Computed values

Crystal & Space group & Case & Functional & Calculated band gap [eV] \\
\hline
hexagonal ScTe & P63/mmc, No. 194 & (11-20) surface plane, 6.1 Å thick film & HISS & 0.0 \\